- ScAsO3 [R3m]: HSE06 hybrid DFT calculated energy gap 5.69 eV